First-principles data

With DFT (r2SCAN), we obtain for SnGe (space group P-4m2) a N(E) within ~0.4 eV of EF of 0.097 states/eV per atom.
With HSE12+SOC, we obtain for Ta3Nb3Mo2 (space group R-3m) a N(E) within ~0.4 eV of EF of 0.873 states/eV per atom and a mixing energy relative to Ta3Mo5 and Ta3Nb5 in the Im-3m structure of 39.05 meV/atom.
Calculations on Pd5ScGe2 (space group Immm) with TM yield a N(E) within ~0.4 eV of EF of 0.456 states/eV per atom.
Calculations on O on the B site (O_B) in MoTiB4 (space group P6/mmm) (1 in 16) with r2SCAN+rVV10 yield a N(E) within ~0.4 eV of EF of 0.295 states/eV per atom.
Calculations on Br substituting for Te in Zr6VTe2 (space group P-62m) (16.7% Br) with SOGGA yield a N(E) within ~0.4 eV of EF of 0.886 states/eV per atom.
Calculations on Mo3TaSe6Te2 (space group P3m1) with DFT-PBEsol yield a N(E) within ~0.4 eV of EF of 0.276 states/eV per atom and a maximum spin magnetic moment on a single atom of 0.000 μ_B.
With r2SCAN+SOC, we obtain for Au substituting for Cu (next to 6 Al and 6 Cu) in AgCu4Al3 (space group P3m1) (25% Au) a N(E) within ~0.4 eV of EF of 0.272 states/eV per atom.
Calculations on Yb on the Sc site (Yb_Sc) in IrSc2O6 (space group P4_2/mnm) (1 in 8) with hybrid DFT (HSE06) yield a N(E) within ~0.4 eV of EF of 0.299 states/eV per atom.
Calculations on In on the Mo site (In_Mo) in MoTaS3Te (space group P2/m) (1 in 4) with r2SCAN+rVV10 yield a N(E) within ~0.4 eV of EF of 0.419 states/eV per atom.
With BLYP, we obtain for a substitutional Pb atom (Pb_Pt) in platinum (space group Fm-3m) (1 in 27) a N(E) within ~0.4 eV of EF of 1.369 states/eV per atom.
Calculations on Cr3V3Ge2 (space group R32) with DFT (r2SCAN) yield a N(E) within ~0.4 eV of EF of 0.543 states/eV per atom.
With DFT (r2SCAN), we obtain for W3P (space group I-42m) a N(E) within ~0.4 eV of EF of 0.574 states/eV per atom.
With rVV10, we obtain for a neutral Ni-site vacancy (V_Ni) (site 1 of 4) in Al6CuNi4Rh (space group Amm2) (24-atom cell) a N(E) within ~0.4 eV of EF of 0.399 states/eV per atom.
With GFN1-xTB (tight binding), we obtain for AgCu2I4 (space group I-4) a N(E) within ~0.4 eV of EF of 1.459 states/eV per atom.
With r2SCAN+D3(BJ)-ATM, we obtain for MgLaRu (space group P31m) a N(E) within ~0.4 eV of EF of 0.549 states/eV per atom.
Calculations on a neutral Al-on-Ge antisite (site 2 of 5) in Zr4AlGe7 (space group C2) (48-atom cell) with DFT-PBEsol (remark: doubtful: it relaxed to a cell whose proportions differ from the given one's by over 8%) yield a N(E) within ~0.4 eV of EF of 0.235 states/eV per atom.